Computed values

optB88-vdW//rev-vdW-DF2 gives SiH3SiH2 on the CH2CHCH2-modified CoSi2(111) slab (silicon termination, initial CH2CHCH2 surface density 6.3 per nm²) (simulation cell of 1.12 nm² in the surface plane) (remark: the same calculation in rev-vdW-DF2 missed its lab check on clean surfaces; the surface itself rearranges; the layer rearranges into a higher form than its reference, and a lower one may exist; the search may have missed a lower arrangement of the layer) a formation energy relative to SiH4(g) and H2(g) of 0.62 eV.
optB88-vdW//rev-vdW-DF2 predicts that CH3NH adsorbed on Ru(0001) (remark: the same calculation in rev-vdW-DF2 missed its lab check) has a ΔE_f (vs. CH4(g), NH3(g), H2(g)) of 0.08 eV.
optB88-vdW//rev-vdW-DF2 gives Zr(CH2)(CH3)Cp2 adsorbed on Si-terminated ZrSi2(021) (axes c < a < b) (remark: the same calculation in rev-vdW-DF2 missed its lab check) a formation energy referenced to solid Zr and gas-phase CH4 and H2 of 9.03 eV.
rev-vdW-DF2 predicts that Ta(N(CH3)2)5(NH3) adsorbed on N-terminated ε-TaN(10-11) (remark: this method missed its lab check; some starts fell apart, so it may be short-lived) has a reaction energy to form it from solid tantalum and gaseous CH4, NH3 and H2 of 6.49 eV.
r2SCAN+rVV10//rev-vdW-DF2 predicts that Ti(CH3)2(NH3)Cp2 adsorbed on N/Ti-terminated TiN(100) (remark: the same calculation in rev-vdW-DF2 missed its lab check) has a reaction energy to form it from solid titanium and gaseous CH4, NH3 and H2 of 11.47 eV.
rev-vdW-DF2 gives surface-bound CH2CHCH2 on IrSi (011) in the b < a < c axis setting, Si-terminated (remark: this method missed its lab check) a formation energy relative to CH4(g) and H2(g) of 1.86 eV.
DD-PBE0 predicts that interstitial fluorine in amorphous indium gallium zinc oxide (In:Ga:Zn = 1:1:2) (site occupied as fluoride at defect charge -1, F shared by two In cations 2.14 and 2.17 Å away, electron chemical potential at the CBM, ½F2 reference state) (remark: a learned potential made the glass; not checked against measurements; one site in one model) has an E^f (q = -1) of -3.92 eV.
DFT-HSE06 predicts that O_i in a-InGaZnO4 (at a site where it rests at charge 0 as a peroxide ion, with O bonded to Ga at 2.05 Å, and O bonded to In at 2.15 Å, In at 2.21 Å, In at 2.65 Å, Fermi level at the conduction band minimum, against ½O2) (remark: a learned potential made the glass; not checked against measurements, and a related check on crystals missed; a single hole may be bound too weakly; one site in one model) has an E^f (q = -1) of 0.61 eV.
r2SCAN+rVV10//rev-vdW-DF2 gives Me-amd adsorbed on Al-terminated θ-CuAl2(001) precovered with 10.9 Al per nm² (1.46 nm² cell, Me-amd: N,N'-dimethylacetamidinate) (remark: the same calculation in rev-vdW-DF2 missed its lab check on clean surfaces) a ΔE_f (vs. CH4(g), NH3(g), H2(g)) of 2.72 eV and a change in adsorption energy relative to the clean surface (positive = weaker binding) of -0.17 eV.
DFT-r2SCAN gives N_O in amorphous Ga-Zn oxide (Ga:Zn = 5:1) (in place of an O atom that had three Ga neighbors at 1.79, 1.88 and 1.91 Å, Fermi level at the bottom of the conduction band, with 1/2 N2 and 1/2 O2 as references) (remark: a learned potential made the glass; not checked against measurements, and a related check on crystals missed; a single hole may be bound too weakly; one site in one model) an E^f (q = 0) of 4.53 eV.
DD-PBE0 predicts that interstitial fluorine in amorphous indium gallium zinc oxide (In:Ga:Zn = 2:3:1) (averaged across sites, E_F at the CBM, relative to half the F2 energy) (remark: a learned potential made the glass; not checked against measurements) has an E^f (q = -1) of -3.64 eV.
DFT-HSE06 gives oxygen vacancy (V_O) in amorphous indium gallium zinc oxide with In:Ga:Zn = 5:1:3 (7-site average, 2 In + 2 Zn around O, E_F = E_CBM, chemical potential from ½O2) (remark: a learned potential made the glass; not checked against measurements) an E^f (q = +2) of 2.46 eV.
r2SCAN+rVV10//rev-vdW-DF2 gives Cp adsorbed on Ru/Si-terminated CsCl-type RuSi(110) (remark: the same calculation in rev-vdW-DF2 missed its lab check) a formation energy relative to CH4(g) and H2(g) of 5.81 eV.
RPBE//rev-vdW-DF2 predicts that NH on the (321) surface of molybdenum (remark: the same calculation in rev-vdW-DF2 missed its lab check) has a formation energy relative to NH3(g) and H2(g) of -0.90 eV.
DFT-HSE06 predicts that the molecular N2 interstitial defect in amorphous InZnO (In/Zn = 2/1) (vs. gas-phase N2, Fermi level set to the CB edge, site by a void, relaxed structure for q = 0: N2 molecule, r(N–Zn) = 2.32 Å at one end, no N–metal bond at the other) (remark: a learned potential made the glass; not checked against measurements; without dispersion; one site in one model) has an E^f (q = 0) of 1.47 eV.
optB88-vdW//rev-vdW-DF2 predicts that atomic Si adsorbed on Co/Si-terminated CoSi(100) precovered with 7.7 O per nm² (simulation cell of 1.17 nm² in the surface plane) (remark: the same calculation in rev-vdW-DF2 missed its lab check on clean surfaces; the layer rearranges into a lower form than its reference; the layer has a lower arrangement that the search missed) has a formation energy relative to SiH4(g) and H2(g) of -0.08 eV and a change in adsorption energy relative to the clean surface (positive = weaker binding) of 0.08 eV.